Calculated properties

* TiO2 (anatase), C2/m film, (101) orientation, biaxial strain of -3%, with a, b, c as in ideal anatase: PBEsol on r2SCAN+rVV10 geometries (remark: not checked against measurements) average BEC of Ti along a 6.14 e, average Born effective charge of Ti along the b axis 6.84 e, Born effective charge along c averaged over all Ti ions 5.58 e, average BEC of O along a -3.07 e, average Born effective charge of O along the b axis -3.42 e, Born effective charge along c averaged over all O ions -2.79 e
* anatase TiO2 with 2 Mg for Ti and 2 O vacancies in 8 formula units, lowest arrangement found, stress-free, space group P21, the ideal anatase cell's axes a ≤ b: PBEsol on r2SCAN+rVV10 geometries (remark: not checked against measurements; the anatase cell is probably only metastable; the anatase cell is partly reconstructed) average BEC of Ti along a 5.00 e, average Born effective charge of Ti along the b axis 5.08 e, Born effective charge along c averaged over all Ti ions 5.44 e, average BEC of Mg along a 2.26 e, average Born effective charge of Mg along the b axis 2.16 e, Born effective charge along c averaged over all Mg ions 2.42 e